Calculated properties

| Formula | Space group | System | Functional | Remark | Result | lab value |
|---|---|---|---|---|---|---|
| trigonal MoS3SeTa | P3m1 | As_S defect (site 3 of 3), 1-in-12 replacement | r2SCAN+SOC | - | density of states within about 0.4 eV of the Fermi level 0.344 states/eV per atom | - |
| layered hexagonal AlN | - | - | RPBE | doubtful: it includes the strain energy of another functional's geometry | energy of formation -1.06 eV per atom | AlN (P63mc): formation enthalpy = -318 kJ/mol (298.15 K) |
| hexagonal NiPd (11-20) surface | P-6m2 | film thickness 8.0 Å | DFT-PBEsol | - | net moment 0.55 μB per atom | - |
| Sn2GeSi5 | Cm | neutral Si interstitial, 32-atom cell, from the pure elements | PET-OMat-S (machine-learned potential) | - | defect formation energy 2.60 eV | - |
| orthorhombic InN6Sc5 (010) surface | Cmmm | film thickness 20.5 Å | DFT-PBE | - | mean distance to the nearest neighbour 2.227 Å; distance between the film's outermost nuclei 18.44 Å; shortest distance between two atoms 2.167 Å | - |
| WRuO4 | Cmmm | - | DFT-PBE | - | lowest optical phonon at the zone centre (negative if imaginary) 135.1 cm⁻¹ | - |
| antifluorite Na2Se (110) surface | - | film thickness 9.7 Å | PET-OMat-S (machine-learned potential) | - | surface energy 0.31 J/m² | - |
| orthorhombic Al2Ba3Si2 (100) surface | Immm | film thickness 6.4 Å | DFT-PBE | - | density of states within about 0.2 eV of the Fermi level 0.563 states/eV per atom | - |
| trigonal AuLiSn2 | P-3m1 | In_Li defect, 1-in-9 replacement | DFT-PBEsol | - | density of states within about 0.4 eV of the Fermi level 0.328 states/eV per atom | - |
| tetragonal Si2W (100) surface | I4/mmm | film thickness 4.8 Å | optB88-vdW | - | calculated band gap 0.00 eV | Si2W (hexagonal, P6222): band gap = 0.4 eV (film, from temperature dependence of resistivity, resistivity versus temperature) |
| trigonal LaLuO3 (11-20) surface | P3m1 | film thickness 3.8 Å | DFT-PBE | - | electron affinity 1.65 eV | - |
| InBP2 | P3m1 | (11-20) surface, 3.7 Å film | DFT (LDA) | - | electron affinity 4.64 eV | - |
| tetragonal CsGeI3 | P4/mbm | - | TPSS | - | calculated band gap 0.73 eV | CsGeI3 (perovskite): band gap = 1.6 eV |
| AlAs (110) surface | - | film thickness 6.1 Å | PBEsol+D3 | - | electron affinity 5.02 eV | AlAs (zincblende, F-43m): electron affinity = 3.51 eV (298 K) |
| CsI | - | (110)-oriented film, approx. thickness 11 Å, Rb instead of the outermost Cs | DFT (LDA) | - | electron affinity 2.37 eV | - |
| CoAg | P-6m2 | (11-20) surface, 6.7 Å film | DFT-PBE | - | density of states within about 0.2 eV of the Fermi level 1.127 states/eV per atom; largest spin moment on one atom 1.839 μB | - |
| rhombohedral C2SiTa | R3m | Vac_Ta⁰ defect, 28-site supercell | DFT-PBEsol | - | density of states within about 0.4 eV of the Fermi level 0.257 states/eV per atom | - |
| Ta3C2N | R32 | - | LDA (VWN) | - | density of states within about 0.4 eV of the Fermi level 0.614 states/eV per atom | - |
| orthorhombic InN3Sc2 (010) surface | Immm | film thickness 6.8 Å | DFT (LDA) | - | ionization potential 4.40 eV | - |
| rhombohedral Co6Ir | R-3 | - | PET-OMat-S (machine-learned potential) | without LO-TO splitting | top optical phonon 234 cm⁻¹ | - |
| Li3Al2 | R-3m | - | PET-OMat-S (machine-learned potential) | - | energy of formation -0.19 eV per atom | - |
| GaAl4Sb5 | R3m | (11-20) surface, 8.7 Å film | DFT-r2SCAN | - | mean distance to the nearest neighbour 2.653 Å; distance between the film's outermost nuclei 7.128 Å; shortest distance between two atoms 2.631 Å | - |
| tetragonal CdS2Zn | P-4m2 | - | DFT-r2SCAN | - | calculated band gap 2.02 eV | - |
| hexagonal BN | P-6m2 | atomically thin sheet, 1 monolayer | DFT-r2SCAN | - | ionization potential 6.06 eV | - |
| monoclinic S5Se3Sn4 | Pm | - | PET-OMAD-S (machine-learned potential) | doubtful: it includes the strain energy of another functional's geometry | energy of formation -0.39 eV per atom | - |
| Ti2SnGeO8 | Immm | - | PBE0 | - | calculated smallest direct gap 3.976 eV | - |
| AuCdSn2 | - | (10-10)-oriented film, thickness ≈ 12 Å, indices referred to the ordered cell, Sb substituted for the outermost Sn | DFT-PBE | doubtful | density of states within about 0.2 eV of the Fermi level 0.424 states/eV per atom | - |
| PdSn4 | Ccce | - | DFT-PBE | - | density of states within about 0.4 eV of the Fermi level 0.415 states/eV per atom | - |
| tetragonal HfO2 (100) surface | - | film thickness 7.1 Å | HSE06@PBE | - | electron affinity 1.46 eV | HfO2 (phase not stated): electron affinity = 2.7 eV |
| marcasite-type CoTe2 (010) surface | - | film thickness 12.6 Å | DFT-PBE | - | work function 4.76 eV | - |
| wurtzite SeZn (11-20) surface | P63mc | film thickness 7.9 Å | HSE06@PBE | - | calculated smallest direct gap 3.178 eV | bulk SeZn (wurtzite, P63mc): band gap = 2.8 eV (0 K, direct) |
| trigonal CoNiRu | P3m1 | - | DFT-PBE | - | calculated band gap 0.00 eV | - |